Calculated properties

According to HSE06, a Mo substitutional on As in NaMgAsO4 in I-4, #82 (1 in 5) has a computed widest band gap in the vicinity of the Fermi level of 3.840 eV, a computed energy separation between the highest filled and lowest empty states of 1.860 eV, a M_tot per cell of 1 μ_B and a maximum site-projected spin moment of 0.790 μ_B.
According to r2SCAN+D3(BJ), a neutral Ta antisite on the W site (site 3 of 3) in ordered TaW1.5Mo0.5N3 in Cm, #8 (36-atom cell, from the pure elements) (remark: doubtful: it includes the strain energy of another functional's geometry) has a defect formation energy of -2.21 eV.
At the GGA-PBEsol level, a (100)-oriented surface of Mg2MnSe3 in Imm2, #44 (6.3 Å film) (remark: not the ground state) shows a net spin moment of 0.83 μB/atom.
At the HSE06 level, Mg2Hg2Pb3GeAs8 in C2, #5 shows a computed bandgap energy of 0.00 eV.
At the LC-ωPBE level, B substituting for Ge in Sr2GeO4 in P21/c (1 in 4) (remark: doubtful) shows a computed widest band gap in the vicinity of the Fermi level of 8.304 eV.
According to GGA-PBEsol, a (101)-oriented surface of CaLaCo4Ge4 in P4/mmm, #123 (3.7 Å film) has a surface energy γ of 1.61 J/m2.
According to LDA, a (010) film of Mg5Rh6Bi (about 13 Å thick ({110} on the underlying cubic axes), with Cd for the outermost Mg) has a work function Φ of 4.89 eV.
At the GAM level, a (101)-oriented surface of Ti4IrAu in P4/mmm, #123 (11.6 Å film) shows an electronic DOS in a window of about ±0.2 eV centered on the Fermi energy of 0.785 states/eV per atom.
At the HSE06 level, the (100) surface of Ga2STe2 in Imm2 (6.2 Å film) shows an E_vac − E_VBM of 6.05 eV.
According to HSE06, the neutral Ga vacancy (site 4 of 6) in Ga8N7P in Cm, #8 (32-atom cell, from the pure elements) (remark: doubtful: it includes the strain energy of another functional's geometry) has a defect formation energy of 3.64 eV.
According to GGA-PBEsol, a (11-20)-oriented surface of Al3B2As5 in R3m, #160 (7.5 Å film) has an EA of 4.46 eV.
According to HSE06+D3(BJ), a neutral Hf interstitial in HfZrTaS6 in P312 (27-atom cell, from the pure elements) (remark: doubtful: it includes the strain energy of another functional's geometry) has a defect formation energy of -2.39 eV.
According to vdW-DF3-opt2, a neutral Ga-on-Cu antisite in Au4CuGa2 in Pbam (28-atom cell, from the pure elements) (remark: doubtful: it includes the strain energy of another functional's geometry) has a defect formation energy of -0.08 eV.
According to HSE06, ScGa2CrO6 in R3, #146 has an E_f of -2.46 eV atom⁻¹.
According to GGA-PBEsol, Al4Zr2C5 in R-3m has an electronic DOS in a window of about ±0.4 eV centered on the Fermi energy of 0.174 states/eV per atom.
At the GGA-PBEsol level, a (001)-oriented surface of Pd8Ga2Ge in Immm, #71 (11.4 Å film) shows a surface energy γ of 1.71 J/m2.